Simulation summary

transition-state theory with Eckart tunneling on ωB97M-V//ωB97X-D3(BJ) gives the abstraction reaction Al(CH3)3 + NH2 → Al(CH2)(CH3)2 + NH3 in the gas phase (remark: overstated, as the saddle lies below the reactants) a log10 of the rate constant in cm³ molecule⁻¹ s⁻¹ (100 °C, high-pressure limit) of -10.0, a log10 of the rate constant in cm³ molecule⁻¹ s⁻¹ (200 °C, high-pressure limit) of -10.6, a log10 of the rate constant in cm³ molecule⁻¹ s⁻¹ (300 °C, high-pressure limit) of -11.0 and a log10 of the rate constant in cm³ molecule⁻¹ s⁻¹ (400 °C, high-pressure limit) of -11.2. rev-vdW-DF2 gives the reaction Ti(CH3)(NH2)Cp2* → Ti(NH2)Cp2* + CH3* on N/Ti-terminated TiN(100) (remark: this method missed its lab check; only an estimate, as no saddle converged) an activation barrier from the adsorbed reactant of 0.42 eV.